{"compound": "ordered PbS₀.₄Se₀.₂Te₀.₄", "space_group": "I4mm, No. 107", "method": "optB88-vdW", "directionally averaged hole effective mass (harmonic mean) [m_e]": 0.343}
{"compound": "CaSn2ZnO4", "space_group": "P4mm", "method": "PBE+D3(BJ)", "remark": "doubtful", "directionally averaged hole effective mass (harmonic mean) [m_e]": 1.032}
{"compound": "BiSbSTe₂", "space_group": "R3m, No. 160", "system": "under biaxial strain of +2.4% in the (0001) plane", "method": "PBE+D3(BJ)", "directionally averaged hole effective mass (harmonic mean) [m_e]": 0.134, "E_strained − E_unstrained [meV per atom]": 7.577, "average in-plane stress (tensile positive) [GPa]": 1.677}
{"compound": "MgLaYO₄", "space_group": "I4mm, No. 107", "method": "LDA", "remark": "doubtful", "directionally averaged hole effective mass (harmonic mean) [m_e]": 1.584}